Computed values

At the r²SCAN+D3(BJ)-ATM+SOC level, NbAs (space group I41md) (+0.75% shear strain between [100] and [001]) shows an E(ε) − E(0) of 0.248 meV/atom and a shear stress σ_s of 0.593 GPa.